Simulation summary

Task: estimate the PBEsol result for titanium zinc germanide (Ti₂ZnGe₃) (space group Amm2) (+2% (100) biaxial strain, out-of-plane dimension fixed) (remark: without LO-TO splitting).
Answer: maximum zone-center phonon frequency (no LO-TO splitting) 294 1/cm

Task: estimate the PET-OMat-S (machine-learned potential) result for bismuth gallium tungsten oxide (BiGaWO₆) (space group P312) (remark: without LO-TO splitting).
Answer: maximum zone-center phonon frequency (no LO-TO splitting) 752 1/cm

Q: What does r2SCAN give for TiSi₃O₈ (space group Cmmm) (remark: without LO-TO splitting)?
A: The maximum zone-center phonon frequency (no LO-TO splitting) is 924 1/cm.

Task: estimate the HSE06 result for strontium hafnium oxide (SrHfO₃) (space group Cmcm) (remark: without LO-TO splitting).
Answer: maximum zone-center phonon frequency (no LO-TO splitting) 743 1/cm

Q: What does HSE06 give for molybdenum vanadium carbide (MoV₂C₂) (space group R3̄m) (cell parameters taken from ZrV₂C₂) (remark: without LO-TO splitting)?
A: The maximum zone-center phonon frequency (no LO-TO splitting) is 614 1/cm.

Q: What does HISS+SOC give for SrZrP₂O₈ (space group P3̄) (remark: without LO-TO splitting)?
A: The maximum zone-center phonon frequency (no LO-TO splitting) is 1268 1/cm.

Q: What does PET-OMat-S (machine-learned potential) give for mercury cadmium selenide (HgCdSe₂) (space group R3m) (remark: without LO-TO splitting)?
A: The maximum zone-center phonon frequency (no LO-TO splitting) is 174 1/cm.

Q: What does MACE-MPA-0+D3(BJ) (machine-learned potential) give for calcium zinc oxide (Ca₄ZnO₅) (space group I4) ([001], [110] shear strain component = +5.4%) (remark: without LO-TO splitting)?
A: The maximum zone-center phonon frequency (no LO-TO splitting) is 441 1/cm.

Q: What does MACE-MPA-0 (machine-learned potential) give for FeRhCo4 (space group Amm2) (remark: without LO-TO splitting)?
A: The maximum zone-center phonon frequency (no LO-TO splitting) is 228 1/cm.

Q: What does SevenNet-0 (machine-learned potential) give for tin silicide (SnSi₃) (space group Cm) (-1.5% biaxial strain parallel to (001)) (remark: without LO-TO splitting)?
A: The maximum zone-center phonon frequency (no LO-TO splitting) is 435 1/cm.

Task: estimate the HSE06 result for intermetallic SrAgZnGa (space group R3m) (remark: without LO-TO splitting).
Answer: maximum zone-center phonon frequency (no LO-TO splitting) 177 1/cm

Q: What does PET-OMAD-S (machine-learned potential) give for Ge₅S₄Se (space group I4/mmm) (remark: without LO-TO splitting)?
A: The maximum zone-center phonon frequency (no LO-TO splitting) is 232 1/cm.